DFT results

* AuSr4 (I4/m, #87): r²SCAN mean Bader charge (Sr) 0.66 e, mean Bader charge (Au) -2.63 e
* AuAgZr4C2 (Amm2, #38): r²SCAN elastic constant (C44) 26.7 GPa, elastic constant (C55) 57.2 GPa, elastic constant (C66) 79.8 GPa